Computed values

La4Ru11Rh4GeAs48 (R-3) by r²SCAN => rigidity modulus 83 GPa, Young's modulus 205 GPa